Calculated properties

DFT (PBE) predicts that TaNb2VC4 (R3m) (uniaxial strain ∥ [0001]: +1.5%) has a volume of 10.8 A^3/atom.
DFT (PBE) gives In3P2Sb (P3m1) a ρ of 4.950 g cm⁻³, a mean nearest-neighbour (NN) spacing of 2.622 Å, a cell parameter a of 4.364 Å, a unit-cell edge length c of 10.74 Å and a mean bond length between the In site and its 4 nearest neighbours of 2.680 Å.
PET-OMat-S (machine-learned potential) predicts that InCu2Ag3 (P-6m2) (-1.5% biaxial strain parallel to (0001)) has a volume of 16.7 A^3/atom.
DFT (PBEsol) predicts that Al2Ta3Ti3C4 (P-3m1) has a volume of 12.7 A^3/atom.